DFT results

We ran r2SCAN+rVV10 on a normal Si-O bond in the near-interface region of SiO₂ on the polar faces of GaN (1.3 Å into the amorphous SiO2 from interface 1, the Ga face, (0001), of GaN against SiO2, total charge 0, reaction: among the atoms of Si-O + HCl, a step that breaks O-H and forms O-H) (remark: one path at one site in one model; a more direct path may be much lower; not checked against measurements) and found that its transition-state energy relative to the isolated neutral site and gas-phase HCl is -0.52 eV. We ran LAK on r2SCAN geometries on a Ga atom (bonded to 4 O at 1.81 to 1.87 Å) (the higher in coupling of 2 such) in amorphous In-Ga-Zn oxide (In:Ga:Zn = 3:2:1) (defect-free, quenched sample 5) (remark: such values missed their lab check; a learned potential made the glass) and found that its ⁷¹Ga C_Q is 13.3 MHz. When O diffusion along the Σ27 (115)[1-10] symmetric tilt grain boundary in fcc Cu is calculated with RPBE (remark: the same calculation in r2SCAN missed its lab check), the diffusion barrier of interstitial O along [11̄0] is 0.29 eV and the diffusion barrier of interstitial O along [552̄] is 1.06 eV. When Fe on Ga's site next to Mg on Ga's site in β-Ga2O3 (C2/m) (charge 0, spin 2, on the Ga site with 6 O at a mean 2.00 Å and the Ga site with 6 O at a mean 2.00 Å, about C1 symmetry, nucleus: Ga with 6 O at 1.92 to 2.11 Å, 3.06 Å from the atom with the most spin) is calculated with DD-PBE0 on HSE06 geometries, the e²qQ/h for ⁶⁹Ga is 14.3 MHz and the atomic spin population (Voronoi partitioning) is 0.003 electrons. When the formation of 2 O* from surface-bound O₂ on the (211) facet of Ir with an adlayer of 1.6 acetylacetonate ligands per nm² (1.82 nm² cell, acac: acetylacetonate) is calculated with r2SCAN+rVV10//rev-vdW-DF2 (remark: the same calculation in rev-vdW-DF2 missed its lab check on clean surfaces' barriers; the layer has a lower arrangement that the search missed; the search may have missed a lower arrangement of the layer; no saddle was found on the path; the clean surface's cell may differ in width), the peak energy shift ΔE_peak vs. the clean surface (proposed path, gas-referenced energies) is 0.07 eV. When gaseous Ca(C11H21N2)2 (C11H21N2 has SMILES CC(=CC(C)=NC(C)C)[N-]C(C)C) (from the crystal with space group C2/c, 6 formula units per primitive cell) is calculated with rev-vdW-DF2, the magnitude of the molecular dipole is 0.12 D and the average calcium–nitrogen bond length is 2.357 angstrom. We ran GGA-PBEsol on an isolated Zr adatom on the bare AlN(101̄0) surface (remark: the same calculation in r2SCAN+rVV10 missed its lab check on metal adatoms) and found that its adatom binding energy relative to the free atom (negative = bound) is -5.188 eV. We ran RPBE//r2SCAN+rVV10 on the etch reaction 1/2 Al2O3(s) + 3 CH3SH(g) → Al(SCH3)3(g) + 1.5 H2O(g) of Al₂O₃ (bulk) (R-3c) (remark: only r2SCAN+rVV10 has a lab check's verdict) and found that its net reaction energy per atom removed is 2.07 eV. We ran r2SCAN+rVV10//rev-vdW-DF2 on HCOO adsorbed on Ru(0001) precovered with 5.9 Cl per nm² (1.02 nm² cell) (remark: the same calculation in rev-vdW-DF2 missed its lab check on clean surfaces) and found that its formation energy (gas-phase references: H₂O, CH₄, H₂) is 0.99 eV and its adsorption energy difference from the bare surface (positive if weaker) is 0.26 eV. We ran r²SCAN on solute Ca atoms in tantalum carbide (Ta₂C) (P3̄m1, no. 164) (rich limits set by the pure elements or spontaneous vacancies, ignoring other compounds) (remark: this method missed its lab check) and found that its activation energy for Ta-vacancy-mediated diffusion at equilibrium under Ta-rich conditions, referenced to the most stable site is 8.40 eV and its activation energy for Ta-vacancy-mediated diffusion at equilibrium under C-rich conditions, referenced to the most stable site is 7.30 eV. When the transition state of the gas-phase oxygen transfer Ir(acac)(cod) + N2O → IrO(acac)(cod) + N2 (triplet path; acac: acetylacetonate, cod: 1,5-cyclooctadiene) is calculated with ωB97X-D3(BJ), the imaginary frequency magnitude is 494 cm^-1, the net charge of the first reactant fragment from Hirshfeld population analysis is 0.37 e and the N_α − N_β on the first reactant fragment is 0.83. When Mo on Ga's site in zinc-blende GaAs (F-43m) (net spin 2 μB at charge +1 and 1 μB at charge 0) is calculated with HISS (remark: the spin is unsure; such values missed their lab check), the ΔE_rel at q = +1, initial geometry q = 0 is 0.08 eV, the dimensionless Huang–Rhys coupling constant S for the defect relaxing in charge state +1 from its charge 0 geometry is 3.5, the effective phonon frequency ħΩ for charge state +1 in the +1/0 configuration coordinate diagram is 21 meV, the ΔE_rel at q = 0, initial geometry q = +1 is 0.08 eV, the dimensionless Huang–Rhys coupling constant S for the defect relaxing in charge state 0 from its charge +1 geometry is 3.5 and the effective phonon frequency ħΩ for charge state 0 in the +1/0 configuration coordinate diagram is 21 meV. When Mo_6 on hydroxylated monoclinic HfO₂(1̄11) (2.3 terminal, 2.3 bridging OH per nm²) (lowest form found, unreacted with the surface) is calculated with rev-vdW-DF2 (remark: the same calculation in r2SCAN+rVV10 missed its lab check; the intact adatom is only metastable; rests on an intact structure that is metastable against reacting with the surface), the energy gain per atom on clustering of isolated adatoms (positive if clustering is favorable) is 2.63 eV and the adatom detachment energy (one atom, final state an isolated adatom) is 3.78 eV. When an O vacancy (charge 0; 2.7 Å into the amorphous HfO2 from the SiO2/HfO2 interface nearest the channel's upper face; nearest its centre are Hf at 2.0 Å, Hf at 2.1 Å and Hf at 2.2 Å) in a stack of HfO2/SiO2 on Si(001) is calculated with PBEsol on HSE06 geometries (remark: atoms' shifts narrowly missed their lab check; one small model of the interface), the initial-state Hf 4f binding energy shift due to the defect, for a single atom 2.0 Å from the defect centre is -0.08 eV, the initial-state Hf 4f binding energy shift due to the defect, for a single atom 2.1 Å from the defect centre is -0.04 eV, the initial-state Hf 4f binding energy shift due to the defect, for a single atom 2.2 Å from the defect centre is -0.16 eV, the defect-induced initial-state O 1s binding-energy shift for one atom 2.5 Å from the defect center (lower-valued of 2 site types at that distance) is 0.11 eV, the defect-induced ΔE_B(O 1s) (initial state, one atom 2.5 Å from the defect center, higher of 2 distinct values there) is 0.24 eV and the defect-induced initial-state O 1s binding-energy shift for one atom 2.7 Å from the defect center (lower-valued of 2 site types at that distance) is 0.04 eV. We ran RPBE ΔSCF on r2SCAN+rVV10 geometries on a C atom (in CO; bonded to O, and to 3 Ni of the surface) of reacted Mo(CO)6 (split into C5MoO5 (on Ni) and CO (on Ni)) on bare Ni(111) (coverage 1.20 per nm²) (remark: not checked against measurements; other products may be lower) and found that its C 1s core-level shift (work function of the adsorbate-free surface added) with respect to C bound to O and Mo in gaseous molybdenum hexacarbonyl is -2.95 eV. We ran r²SCAN on AlP (F-43m) with Mg on 6.25% of the Al sites (1.5×10²¹ cm⁻³) (periodic array of neutral dopants, at the undoped r2SCAN lattice, no spin-orbit coupling) (remark: not checked against measurements) and found that its ratio of doped to pristine band group velocity at the Fermi level, with supercell folding corrected for is 0.91, its unfolded-band spectral weight at k_F is 71 %, its contribution of magnesium orbitals to the band on the Fermi surface (FS) is 1.7 % and its fraction of the band on the replaced host atom prior to doping, at the Fermi surface is 1.1 %. We ran HSE on wurtzite GaN with Ca on 18.8% of the cation sites and compensating vacancies on 6.25% of the N sites (stress-free, one quasi-random Ga39Ca9N45 cell) (remark: not checked against measurements) and found that its kt² is 4.5 %. When the band of the antisymmetric W-F stretch of F bonded to Mo and W (2 modes per cell) at the reacting site after the step WF6 → WF5* + F* on clean Mo(110) surface (1.1 nm² cell) is calculated with r2SCAN+rVV10 (remark: the product may have lower forms), the average length of the bonds undergoing the stretching vibration is 1.976 angstrom and the Cartesian interatomic force constant along the bond is 12.9 eV/Å². When the reaction Ta(CH3)3Cl2(g) + 35/4 SiH2Cl2(g) → TaSi2(s) + 15/4 SiCl4(g) + 3 SiH3CH3(g) + 2 H2(g) + 9/2 HCl(g) is calculated with r2SCAN+rVV10//rev-vdW-DF2 (remark: this method missed its lab check, putting depositions too far uphill), the ΔE_el for the reaction is 0.28 eV, the thermodynamic driving force as ΔG of reaction at 200 °C, each gas at 1 bar is -1.06 eV, the thermodynamic driving force as ΔG of reaction at 300 °C, each gas at 1 bar is -1.31 eV and the thermodynamic driving force as ΔG of reaction at 400 °C, each gas at 1 bar is -1.56 eV. When a C atom (bonded to 3 H and N; C-N 1.46 Å; one of 4 alike) of intact adsorbed Sn(NMe2)4 on clean W(110) surface (coverage 0.88 per nm²) is calculated with r2SCAN on r2SCAN+rVV10 geometries (remark: at best metastable, as a reacted form is lower), the ground-state QTAIM charge of C is 0.32 e, the final-state Bader charge of C, including the core-hole charge is -0.80 e, the adsorbate's uptake of Bader electrons in response to core ionisation (overstates the charge transfer) is 0.54 and the difference between the highest and lowest initial-state C 1s shifts of like atoms is 0.23 eV. We ran PBEsol on HSE06 geometries on a defect pair of a Hf-for-Si substitution and a Si antisite on the N site in β-Si₃N₄ (P6₃/m, no. 176) (charge -2, spin 1/2, on the N site with 3 Si at a mean 1.74 Å, about C1 symmetry, nucleus: Si with 1 N at 2.21 Å and 2 Si at 2.39 to 2.46 Å, part of the defect and with the most spin) (remark: the isotropic part lacks core polarization) and found that its isotropic hyperfine interaction with the ²⁹Si nucleus is -13.1 MHz and its ²⁹Si dipolar hyperfine coupling T (A∥ = a_iso + 2T) is -42.8 MHz. When a defect pair of a Ta-for-Mo substitution and interstitial H in molybdenite (MoS₂) (P6₃/mmc, no. 194) (2H polytype, at the measured lattice, charge 0, atom: S with 2 Mo at 2.42 Å and 1 Ta at 2.43 Å, 2.4 Å from the defect) is calculated with r²SCAN, the S Bader charge q (ground state) is -0.71 e and the Bader charge difference Δq of S (defective minus pristine crystal) is -0.09 e. We ran B2GP-PLYP-D3(BJ)//ωB97X-D3(BJ) on the gas-phase dissociative ionization e⁻ + Ni(NMe2) → Ni + NMe2⁺ (rearranged) + 2 e⁻ (remark: not checked against measurements; the double hybrid and the other functionals disagree; spin-contaminated; an electronic state is unsure) and found that its minimum energy thermochemically required for the reaction at 0 K is 7.06 eV. When a defect pair of a Li-for-Zn substitution and a Mg-for-Zn substitution in B4 ZnO (charge 0, spin 1/2, about Cs symmetry, nucleus: Zn with 4 O at 1.94 to 2.01 Å, 2.01 Å from the atom with the most spin, mean of 2 alike) is calculated with DD-PBE0 on HSE06 geometries (remark: the isotropic part lacks core polarization), the ⁶⁷Zn Fermi contact parameter a is -20.8 MHz and the Zn-67 anisotropic HFCC A_dip (A∥ = A_iso + 2A_dip) is -2.18 MHz.